Computed values

Crystal & Symmetry & Method & Formation enthalpy [eV/atom] \\
\hline
CuCoScF7 & P-1 & r2SCAN+U & -2.92 \\
HfNiYN3 & Fddd, orthorhombic & r2SCAN & -1.35 \\